Fe9Se2S6 [I4/mmm] by GGA-PBEsol -> mass per unit volume 6.013 g cm⁻³, mean nearest-neighbor separation 2.167 Å, unit-cell parameter a 6.775 Å, c-axis lattice parameter 10.26 Å, average distance from Se to its 4 nearest neighbors 2.328 Å, average distance from S to its 4 nearest neighbors 2.169 Å
IrCo7Ni2 [C2/m], (110) surface, 9.8 Å film by MACE-MPA-0 (machine-learned potential) -> surface energy γ 2.53 J m-2
TiVMoCo [P4mm] by LDA -> calculated band-gap energy 0.00 eV
monoclinic niobium diarsenide [C2/m], vanadium dopant on a Nb site, substitution level 1/16 by optB88-vdW (remark: doubtful: it includes the strain energy of another functional's geometry) -> energy of substitution 0.67 eV
tetragonal Ga1 Rh1 Zr4 (100) surface [I422], 6.6 Å thick film by HSE -> calculated band-gap energy 0.00 eV
Nb3Si2 [P4/mbm], Au substituting for Si, 1 in 12 by vdW-DF-cx -> mean density of states in a window of roughly ±0.4 eV centred on E<sub>F</sub> 0.536 states/eV per atom
orthorhombic Hg1 Mg1 S3 Zn1 (010) surface [Imm2], 6.0 Å thick film by SG4 -> ionization potential (IP) 5.50 eV
monoclinic ordered Sn<sub>0.25</sub>Ge<sub>0.5</sub>Si<sub>0.25</sub>Se<sub>2</sub> [P2], Ga dopant on a Ge site (site 2 of 2), substitution level 1/8 by GGA-PBEsol (remark: doubtful: the moment doesn't fit the electron count, so bands are partly filled on this k-mesh) -> net magnetic moment of the simulation cell (spin only) 0.738 Bohr magnetons, largest on-site spin moment 0.046 Bohr magnetons
orthorhombic Co1 Si1 Zr2 (010) surface [Pmc2<sub>1</sub>], 15.9 Å thick film by optB88-vdW -> mean density of states in a window of roughly ±0.2 eV centred on E<sub>F</sub> 1.081 states/eV per atom
tetragonal Ga1 Mo1 O4 [I4<sub>1</sub>md] by GGA-PBEsol -> mean atomic volume 10.6 Å3/atom
cubic Co16 Fe1 Ru3 Zr4 [P-43m] by GGA-PBEsol -> net magnetization 1.11 μ_B/atom
tetragonal Au1 K5 O2 Te1 [P4/mmm] by r2SCANh -> mean atomic volume 29.6 Å3/atom